Computed values

Si-Si scission by OH⁻(aq) (Si model cluster: Si(SiH3)F2-SiH3), 6 further explicit waters, etchant at 1 mol/L, associative path by LC-ωPBE-D3(BJ)/SMD//B3LYP-D4 (remark: this method missed its lab check; in ωB97M-V/SMD it lies below a neighboring minimum, so is no barrier from that side) => Gibbs energy of the first transition state relative to the separated reactants (Si-O forms and H transfer, 25 °C) 16.1 kJ/mol
SiO2 on (001)-oriented Si with 1.5% compressive biaxial strain applied, Si atom (bonded to 4 Si at 2.34 to 2.58 Å; 2.1 Å from the defect's centre; 6.3 Å into the Si from the interface) at a Si vacancy (charge -1; spin moment 1 μB; 7.7 Å into the Si from the interface) in a stack by PBEsol ΔSCF on HSE06 geometries (remark: atoms' shifts narrowly missed their lab check; one small model of the interface; the mean of any spin-split line; the frozen core made Si's shifts 12% too large in test molecules; not converged with the cell's size) => core-level Si 2p binding-energy shift (relative to the mean line inside the Si without the defect) -0.59 eV